| crystal | space group | functional | computed VBM–CBM gap [eV] | experimental value |
|---|---|---|---|---|
| rock-salt BaSe | Fm-3m | HSE06+D3(BJ) | 2.7 | band gap 3.7 eV |